{"formula": "Ti2VSiC4", "sg": "P3m1", "case": "uniaxial strain ∥ [11-20]: -1%", "xc": "vdW-DF-cx", "electronic density of states near the Fermi level (within about 0.2 eV) [states/eV per atom]": 0.346}
{"formula": "Ca2CuO3", "sg": "Immm", "case": "-2% biaxial strain in the (100) plane", "xc": "HSE06", "electronic density of states near the Fermi level (within about 0.2 eV) [states/eV per atom]": 0.084, "strain energy [meV/atom]": 12.18, "direction-averaged in-plane stress σ_ip (positive for tension) [GPa]": -8.097}
{"formula": "In2BNP2", "sg": "Cm", "xc": "GGA-PBEsol", "electronic density of states near the Fermi level (within about 0.2 eV) [states/eV per atom]": 0.064, "Hill-averaged shear modulus G_H [GPa]": 51.80, "E_VRH [GPa]": 133.4, "Voigt-Reuss-Hill Poisson ratio ν_VRH": 0.288, "longitudinal sound velocity v_l (polycrystalline) [km/s]": 5.779, "aggregate shear-wave velocity V_S [km/s]": 3.155}
{"formula": "AgTi2", "sg": "I4/mmm", "case": "uniaxial strain ∥ [100]: +1%", "xc": "GAM", "electronic density of states near the Fermi level (within about 0.2 eV) [states/eV per atom]": 0.728, "average Fermi velocity [10⁵ m/s]": 3.101, "strain energy [meV/atom]": 0.033, "tension-positive uniaxial stress [GPa]": 1.203}
{"formula": "infinite-layer CuCaO2", "case": "ε_biax = +1% in the (100) plane", "xc": "r²SCAN", "electronic density of states near the Fermi level (within about 0.2 eV) [states/eV per atom]": 0.173, "average Fermi velocity [10⁵ m/s]": 6.819, "strain energy [meV/atom]": 1.699, "direction-averaged in-plane stress σ_ip (positive for tension) [GPa]": 2.276}
{"formula": "CuGeP2", "sg": "I-42d", "case": "ε_biax = +1% in the (001) plane", "xc": "HSE06", "electronic density of states near the Fermi level (within about 0.2 eV) [states/eV per atom]": 0.431, "strain energy [meV/atom]": 0.583, "direction-averaged in-plane stress σ_ip (positive for tension) [GPa]": 0.742}
{"formula": "ScRh2Ni", "sg": "P4/mmm", "case": "on the lattice of ScRh2Pt", "xc": "BEEF-vdW", "electronic density of states near the Fermi level (within about 0.2 eV) [states/eV per atom]": 1.356, "average Fermi velocity [10⁵ m/s]": 2.758, "largest local magnetic moment (spin contribution) [μB]": 0.000}
{"formula": "TaNbMn2", "sg": "P4/mmm", "xc": "HSE06", "electronic density of states near the Fermi level (within about 0.2 eV) [states/eV per atom]": 0.208, "average Fermi velocity [10⁵ m/s]": 6.820}
{"formula": "AlCuPdIr", "sg": "F-43m", "case": "uniaxial strain ∥ [110]: +0.5%", "xc": "LAK", "electronic density of states near the Fermi level (within about 0.2 eV) [states/eV per atom]": 0.355, "average Fermi velocity [10⁵ m/s]": 5.813}
{"formula": "Ag2InSnSb2", "sg": "R3m", "case": "-2.25% uniaxial strain along [0001]", "xc": "HSE06", "electronic density of states near the Fermi level (within about 0.2 eV) [states/eV per atom]": 0.289, "strain energy [meV/atom]": 1.278, "tension-positive uniaxial stress [GPa]": -0.722}
{"formula": "FeCo2", "sg": "C2/c", "xc": "HSE06", "electronic density of states near the Fermi level (within about 0.2 eV) [states/eV per atom]": 0.308, "near-E_F spin polarization [%]": -28.27, "largest local magnetic moment (spin contribution) [μB]": 3.268}
{"formula": "Al2RuW", "sg": "I4/mmm", "case": "lattice fixed to that of WRuNi2", "xc": "LDA (VWN)", "electronic density of states near the Fermi level (within about 0.2 eV) [states/eV per atom]": 0.590, "average Fermi velocity [10⁵ m/s]": 6.168}
{"formula": "Mg3ZnSr3Si2", "sg": "P-62m", "case": "lattice fixed to that of Sr3ZnAl3Si2", "xc": "LDA", "electronic density of states near the Fermi level (within about 0.2 eV) [states/eV per atom]": 0.719}
{"formula": "LuO2", "sg": "P-1", "case": "lattice fixed to that of LaO2", "xc": "optB88-vdW", "remark": "doubtful: a control may not isolate what it is meant to, or may not be quite as described", "electronic density of states near the Fermi level (within about 0.2 eV) [states/eV per atom]": 0.363}
{"formula": "SnTaSSe3", "sg": "P3m1", "case": "strained +3% in shear between [11-20] and [1-100]", "xc": "r2SCAN+D3(BJ)", "electronic density of states near the Fermi level (within about 0.2 eV) [states/eV per atom]": 0.361, "strain energy [meV/atom]": 3.309, "shear component of the stress tensor [GPa]": 1.496}
{"formula": "hcp Sn", "sg": "P63/mmc", "xc": "r²SCAN", "electronic density of states near the Fermi level (within about 0.2 eV) [states/eV per atom]": 0.476, "Drude plasma energy ħω_p averaged over directions [eV]": 10.39, "intraband plasma frequency ω_p (E ∥ ab) [eV]": 10.32, "unscreened plasma frequency along c [eV]": 10.53, "product of resistivity and electron mean free path, averaged over directions [10⁻¹⁶ Ω m²]": 6.922, "resistivity–mean free path product in the basal plane [10⁻¹⁶ Ω m²]": 7.078}
{"formula": "Bi2Ni", "sg": "C2/m", "case": "uniaxial strain ∥ [001]: +0.8%", "xc": "GGA-PBEsol", "electronic density of states near the Fermi level (within about 0.2 eV) [states/eV per atom]": 0.456, "strain energy [meV/atom]": 0.328, "tension-positive uniaxial stress [GPa]": 0.533}
{"formula": "FeVNb", "sg": "Imma", "case": "ε_biax = -1.2% in the (010) plane", "xc": "GGA-PBEsol", "electronic density of states near the Fermi level (within about 0.2 eV) [states/eV per atom]": 1.232, "strain energy [meV/atom]": 4.953, "direction-averaged in-plane stress σ_ip (positive for tension) [GPa]": -5.105}
{"formula": "SnZnRhIr", "sg": "F-43m", "xc": "r2SCAN-L", "electronic density of states near the Fermi level (within about 0.2 eV) [states/eV per atom]": 0.558, "average Fermi velocity [10⁵ m/s]": 3.917}
{"formula": "W3Nb2C2N3", "sg": "P3m1", "xc": "GGA-PBEsol", "electronic density of states near the Fermi level (within about 0.2 eV) [states/eV per atom]": 0.204, "Hill-averaged shear modulus G_H [GPa]": 241.1, "E_VRH [GPa]": 594.5, "C11 [GPa]": 674.1, "C12 [GPa]": 200.9, "C13 [GPa]": 196.0}
{"formula": "Al2Ni3PdHf2", "sg": "P-4m2", "xc": "r2SCAN+rVV10", "electronic density of states near the Fermi level (within about 0.2 eV) [states/eV per atom]": 0.639}
{"formula": "Pd3PtSr2", "sg": "R-3m", "case": "ε_biax = +1.6% in the (10-10) plane", "xc": "r²SCAN", "electronic density of states near the Fermi level (within about 0.2 eV) [states/eV per atom]": 0.454, "strain energy [meV/atom]": 4.980, "direction-averaged in-plane stress σ_ip (positive for tension) [GPa]": 2.391}
{"formula": "Zn2Ca2Ba", "sg": "Cmmm", "xc": "HSE12s", "electronic density of states near the Fermi level (within about 0.2 eV) [states/eV per atom]": 0.702}
{"formula": "In2AuPd", "sg": "P-3m1", "case": "ε_biax = -1.5% in the (0001) plane", "xc": "HSE06", "electronic density of states near the Fermi level (within about 0.2 eV) [states/eV per atom]": 0.407, "average Fermi velocity [10⁵ m/s]": 9.459, "strain energy [meV/atom]": 4.063, "direction-averaged in-plane stress σ_ip (positive for tension) [GPa]": -1.368}
{"formula": "LaHfPd2Ga2", "sg": "P-3m1", "xc": "vdW-DF2", "electronic density of states near the Fermi level (within about 0.2 eV) [states/eV per atom]": 0.936}
{"formula": "1T-TiSe2", "sg": "P-3m1", "case": "+3% shear strain between [1-100] and [0001]", "xc": "r2SCAN+D3(BJ)", "electronic density of states near the Fermi level (within about 0.2 eV) [states/eV per atom]": 0.232, "average Fermi velocity [10⁵ m/s]": 3.273, "strain energy [meV/atom]": 0.854, "shear component of the stress tensor [GPa]": 0.396}
{"formula": "CuBaAs2", "sg": "R-3m", "xc": "optB88-vdW", "electronic density of states near the Fermi level (within about 0.2 eV) [states/eV per atom]": 0.608}
{"formula": "Co2Al2Si", "sg": "P-3m1", "xc": "r2SCAN-L", "electronic density of states near the Fermi level (within about 0.2 eV) [states/eV per atom]": 0.618}
{"formula": "Al5WTi2", "sg": "Pmmm", "xc": "HSE12s", "electronic density of states near the Fermi level (within about 0.2 eV) [states/eV per atom]": 0.369}
{"formula": "CuPtPTe2", "sg": "Cmc21", "xc": "r²SCAN", "electronic density of states near the Fermi level (within about 0.2 eV) [states/eV per atom]": 0.204}
{"formula": "IrRh", "sg": "P4/mmm", "xc": "r²SCAN", "electronic density of states near the Fermi level (within about 0.2 eV) [states/eV per atom]": 1.064, "average Fermi velocity [10⁵ m/s]": 6.157, "Drude plasma energy ħω_p averaged over directions [eV]": 9.928, "intraband plasma frequency ω_p (E ∥ ab) [eV]": 10.01, "unscreened plasma frequency along c [eV]": 9.772, "product of resistivity and electron mean free path, averaged over directions [10⁻¹⁶ Ω m²]": 3.705}
{"formula": "MoNbZrP3", "sg": "R3", "case": "lattice fixed to that of TaNbMoP3", "xc": "r²SCAN", "electronic density of states near the Fermi level (within about 0.2 eV) [states/eV per atom]": 0.159}